Simulation summary

Q: What does r2SCAN on HSE06 geometries give for nitrogen incorporated on the oxygen sublattice paired with an yttrium-site vacancy in bixbyite Y₂O₃ (charge -1, spin 1/2, on the Y site with 6 O at a mean 2.28 Å, about C1 symmetry, nucleus: Y with 5 O at 2.25 to 2.30 Å and 1 N at 2.41 Å, 2.41 Å from the atom with the most spin) (remark: this charge is never the stable one; the isotropic part lacks core polarization)?
A: The ⁸⁹Y isotropic hyperfine coupling constant is 6.53 MHz and the anisotropic ⁸⁹Y hyperfine parameter b (A∥ = a + 2b) is -0.73 MHz.